The ligand transfer O* + SO2Cl2 → O-SO2Cl* + Cl*, which hands Cl to a top Hf atom (originally bonded to 6 O) on bare (-111) surface of monoclinic HfO2 (A = 1.31 nm² per surface cell) was studied in r2SCAN+rVV10 (remark: not checked against measurements), where its binding energy of the reactant on the surface before reaction (negative if bound) equals -1.01 eV.
Within rev-vdW-DF2//r2SCAN+rVV10, the etch step (*Si)Ge(OH)3 + H2O(g) → *SiH + Ge(OH)4(g) (H2O breaking the last Ge-Si back bond; once the site has reacted with 2 H2O) on dimerized Si0.5Ge0.5(100)-(2×1) with all dimer atoms singly capped by hydrogen (Ge site, reactant r(Ge-O) = 1.78, 1.79, 1.80 Å and r(Ge-Si) = 2.39 Å, rupture of the 2.39 Å bond, A_cell = 1.22 nm²) (remark: not checked against measurements; one random arrangement of the alloy) is found to have an initial-state adsorption energy Ead (negative for binding) of -0.44 eV.
Within ωB97M-V//r2SCAN+rVV10, the reaction GaCH3(g) + H* → GaH(CH3)* (insertion in a surface bond) at a surface Al atom on H/AlN(0001) (0.75 ML H coverage, 1.00 nm² surface cell) (remark: not checked against measurements) is found to have a pre-reaction adsorption energy, negative when bound of -2.64 eV.
The etch step F2(g) → F (on a further Si and a further Si) + F (on its neighbour Si), with the surface's Si-Si parted (the first reaction of F2 near the Si-Si dimer bond of (*Ge)(*Si)(*SiF)SiF; Ge in place of one of the site's Si neighbours) on (2×1)-reconstructed Si(100) carrying one F on every dimer atom (A = 1.18 nm² per surface cell) was studied in r2SCAN+rVV10 (remark: not checked against measurements), where its binding energy of the reactant on the surface before reaction (negative if bound) equals -0.19 eV and its reaction energy from the separated reactants to the product equals -6.79 eV.
Within ωB97M-V//r2SCAN+rVV10 with a CCSD(T) cluster correction, the etch step (*O)3Si(OH) + HBr(g) → (*O)3SiBr + H2O(g) (HBr replacing OH) on a-SiO2 surface, OH coverage 4.1 nm⁻² (initial Si site coordination: 4 O at 1.59/1.61/1.64/1.65 Å, A_cell = 1.45 nm²) (remark: not checked against measurements; one patch of a glass that a learned potential made; one site of one small amorphous model; the surface is metastable, as it has a lower form) is found to have a binding energy of the reactant on the surface before reaction (negative if bound) of -0.34 eV, an overall reaction energy, separated reactants to separated products of 0.59 eV, an E(adsorbed products) − E(separated reactants) of 0.38 eV and an energy change on desorption of the gaseous product of 0.21 eV.
The etch step (*Ge)3GeH + HCl(g) → (*Ge)3GeCl + H2(g) (HCl replacing H) on H-Ge(111) surface with each top Ge atom singly terminated (1.25 nm² slab model) was studied in HSE06-D3(BJ)//r2SCAN+rVV10 with a CCSD(T) cluster correction (remark: not checked against measurements), where its initial-state adsorption energy Ead (negative for binding) equals -0.13 eV, its overall reaction energy (isolated reactants to isolated products) equals -0.65 eV, its final-state energy relative to the separated reactants (products still adsorbed) equals -0.70 eV and its E_des of the gaseous product equals 0.05 eV.
Within ωB97M-V//r2SCAN+rVV10, the reaction MoO2Cl2 → MoO2Cl* + Cl* (dissociative adsorption) on unpassivated MgO(100) surface (lateral cell area of 1.41 nm²) (remark: not checked against measurements) is found to have a pre-reaction adsorption energy, negative when bound of -1.70 eV.
Within rev-vdW-DF2//r2SCAN+rVV10, the etch step HF(g) → F (on 1 Pt) + H (on 1 O) (HF splitting its H-F bond, starting over Pt and O) on Pt(111), with a quarter layer of O in fcc hollows (2×2) (A = 1.07 nm² per surface cell) (remark: not checked against measurements; its electronic state is in doubt) is found to have a binding energy of the reactant on the surface before reaction (negative if bound) of -0.22 eV and a reaction energy from the separated reactants to the product of -0.06 eV.